Simulation summary

a t-HfO₂ (100) slab in vacuum (P42/nmc, 5 cation layers) (indexed on a 3.6 × 3.6 × 5.2 Å cell, bare) was studied in one-shot HSE06 on r²SCAN+rVV10 orbitals and geometries (remark: not checked against measurements), where its surface energy (mean of both faces) equals 1.61 J/m², its energy relative to the bulk monoclinic (P21/c) phase equals 893.3 meV per cation and its energy of the crystal that it was cut from relative to the bulk monoclinic (P21/c) phase equals 155.5 meV per cation.
an unsupported (-111) nanosheet comprising 5 cationic layers of m-Hf₀.₅Zr₀.₅O₂ (P21/c) (Hf and Zr in alternate planes, with 1 × (O replaced by 2 F) on each face per 44 Å² cell) was studied in LDA on r²SCAN+rVV10 geometries (remark: not checked against measurements), where its surface energy (mean of both faces, relative to the crystal and free HF and H2O at 0 K) equals 0.42 J/m², its energy relative to the bulk monoclinic (P21/c) phase and free HF and H2O at 0 K equals 114.8 meV per cation, its energy change from the bare film (per O replaced by 2 F, taking up HF and giving off H2O, negative if favorable) equals -2.534 eV and its magnitude of the difference between its faces' vacuum levels equals 0.08 eV.
Within r²SCAN on r²SCAN+rVV10 geometries, a free-standing (110) film of 8 cation layers cut from monoclinic (P21/c) ZrO2 (at -3% biaxial strain, bare) (remark: not checked against measurements) is found to have a surface energy (mean of both faces, relative to the equally strained crystal) of 1.66 J/m², an energy relative to the bulk monoclinic (P21/c) phase without strain of 549.3 meV per cation, an energy of the equally strained crystal that it was cut from relative to the bulk monoclinic (P21/c) phase without strain of 80.1 meV per cation and a magnitude of the difference between its faces' vacuum levels of 0.00 eV.